r2SCAN run on beta-MgPd3 (remark: not checked against measurements) finished: ballistic conductance per area (across the (001) plane) = 0.875 ×10¹⁵ S/m², ballistic conductance per area (across the (110) plane) = 0.921 ×10¹⁵ S/m², ballistic conductance per area (across the (111) plane) = 0.928 ×10¹⁵ S/m², ballistic conductance per area (mean over all planes) = 0.909 ×10¹⁵ S/m²
r2SCAN run on tetragonal ZrNi4P2 [P42/mnm], r2SCAN lattice parameters and atomic positions finished: ballistic conductance per area (across the (001) plane) = 0.680 ×10¹⁵ S/m², ballistic conductance per area (across the (100) plane) = 0.590 ×10¹⁵ S/m², ballistic conductance per area (across the (110) plane) = 0.605 ×10¹⁵ S/m², ballistic conductance per area (across the (101) plane) = 0.658 ×10¹⁵ S/m², ballistic conductance per area (across the (111) plane) = 0.642 ×10¹⁵ S/m²
r2SCAN with spin–orbit coupling run on orthorhombic LuPtGa [Pnma], after r2SCAN structural relaxation, unit cell with b < a < c finished: ballistic conductance per area (across the (111) plane) = 0.499 ×10¹⁵ S/m²
r2SCAN run on HfCoAs [Pnma], r2SCAN structure, axes b < a < c (remark: its Fermi surface is small, so slight doping could change this greatly) finished: ballistic conductance per area (across the (111) plane) = 0.0454 ×10¹⁵ S/m²
r2SCAN run on orthorhombic TiB [Pnma] (remark: not checked against measurements) finished: ballistic conductance per area (across the (001) plane) = 0.557 ×10¹⁵ S/m², ballistic conductance per area (across the (100) plane) = 0.509 ×10¹⁵ S/m², ballistic conductance per area (across the (010) plane) = 1.02 ×10¹⁵ S/m², ballistic conductance per area (across the (110) plane) = 0.941 ×10¹⁵ S/m², ballistic conductance per area (across the (101) plane) = 0.532 ×10¹⁵ S/m², ballistic conductance per area (across the (011) plane) = 0.896 ×10¹⁵ S/m²
PBEsol run on LaAuSb [P63/mmc], r2SCAN structure (remark: without dispersion, so weakly bound layers or chains may lie too far apart; its Fermi surface is small, so slight doping could change this greatly) finished: ballistic conductance per area (across the (0001) plane) = 0.0174 ×10¹⁵ S/m², ballistic conductance per area (across the (10-10) plane) = 0.0303 ×10¹⁵ S/m², ballistic conductance per area (across the (11-20) plane) = 0.0301 ×10¹⁵ S/m², ballistic conductance per area (across the (10-11) plane) = 0.0300 ×10¹⁵ S/m²
PBEsol run on orthorhombic RbC8 [Fddd], r2SCAN-relaxed structure, a < b < c finished: ballistic conductance per area (across the (001) plane) = 0.0786 ×10¹⁵ S/m², ballistic conductance per area (across the (100) plane) = 0.438 ×10¹⁵ S/m², ballistic conductance per area (across the (010) plane) = 0.417 ×10¹⁵ S/m², ballistic conductance per area (across the (110) plane) = 0.419 ×10¹⁵ S/m², ballistic conductance per area (across the (101) plane) = 0.429 ×10¹⁵ S/m², ballistic conductance per area (across the (011) plane) = 0.392 ×10¹⁵ S/m²
LAK run on orthorhombic CaPtIn [Pnma], after r2SCAN structural relaxation, unit cell with b < a < c finished: ballistic conductance per area (across the (001) plane) = 0.349 ×10¹⁵ S/m², ballistic conductance per area (across the (100) plane) = 0.383 ×10¹⁵ S/m², ballistic conductance per area (across the (010) plane) = 0.544 ×10¹⁵ S/m², ballistic conductance per area (across the (110) plane) = 0.530 ×10¹⁵ S/m², ballistic conductance per area (across the (101) plane) = 0.376 ×10¹⁵ S/m², ballistic conductance per area (across the (011) plane) = 0.515 ×10¹⁵ S/m²
r2SCAN run on YPd [Cmcm] (remark: not checked against measurements) finished: ballistic conductance per area (across the (111) plane) = 0.670 ×10¹⁵ S/m², ballistic conductance per area (mean over all planes) = 0.602 ×10¹⁵ S/m²
RPBE run on half-Heusler MgPtSb (remark: not checked against measurements) finished: ballistic conductance per area (across the (001) plane) = 0.609 ×10¹⁵ S/m², ballistic conductance per area (across the (110) plane) = 0.597 ×10¹⁵ S/m², ballistic conductance per area (across the (111) plane) = 0.623 ×10¹⁵ S/m², ballistic conductance per area (mean over all planes) = 0.610 ×10¹⁵ S/m²
LAK run on AuCu3-type YIn3 [Pm-3m], r2SCAN structure finished: ballistic conductance per area (across the (001) plane) = 0.645 ×10¹⁵ S/m², ballistic conductance per area (across the (110) plane) = 0.644 ×10¹⁵ S/m², ballistic conductance per area (across the (111) plane) = 0.631 ×10¹⁵ S/m²
LAK run on hexagonal Zr3Cu4Ge2 [P-62m], r2SCAN lattice parameters and atomic positions finished: ballistic conductance per area (across the (0001) plane) = 0.209 ×10¹⁵ S/m², ballistic conductance per area (across the (10-10) plane) = 0.224 ×10¹⁵ S/m², ballistic conductance per area (across the (11-20) plane) = 0.222 ×10¹⁵ S/m², ballistic conductance per area (across the (10-11) plane) = 0.233 ×10¹⁵ S/m²
HSE06 run on hexagonal Zr5Sn3B [P63/mcm], r2SCAN lattice parameters and atomic positions finished: ballistic conductance per area (across the (0001) plane) = 0.450 ×10¹⁵ S/m², ballistic conductance per area (across the (10-10) plane) = 0.175 ×10¹⁵ S/m², ballistic conductance per area (across the (11-20) plane) = 0.178 ×10¹⁵ S/m², ballistic conductance per area (across the (10-11) plane) = 0.387 ×10¹⁵ S/m²
r2SCAN with spin–orbit coupling run on hexagonal Zr2Ni12P7 [P-6], r2SCAN lattice parameters and atomic positions finished: ballistic conductance per area (across the (0001) plane) = 0.254 ×10¹⁵ S/m², ballistic conductance per area (across the (10-10) plane) = 0.139 ×10¹⁵ S/m², ballistic conductance per area (across the (11-20) plane) = 0.138 ×10¹⁵ S/m², ballistic conductance per area (across the (10-11) plane) = 0.244 ×10¹⁵ S/m²
HSE06 run on thiospinel CuIr2S4 [Fd-3m], r2SCAN lattice parameters and atomic positions finished: ballistic conductance per area (across the (001) plane) = 0.286 ×10¹⁵ S/m², ballistic conductance per area (across the (110) plane) = 0.298 ×10¹⁵ S/m², ballistic conductance per area (across the (111) plane) = 0.289 ×10¹⁵ S/m²
PBEsol run on La2Ni2I [P-6m2], r2SCAN structure (remark: without dispersion, so weakly bound layers or chains may lie too far apart) finished: ballistic conductance per area (across the (0001) plane) = 0.173 ×10¹⁵ S/m², ballistic conductance per area (across the (10-10) plane) = 0.386 ×10¹⁵ S/m², ballistic conductance per area (across the (11-20) plane) = 0.380 ×10¹⁵ S/m², ballistic conductance per area (across the (10-11) plane) = 0.373 ×10¹⁵ S/m²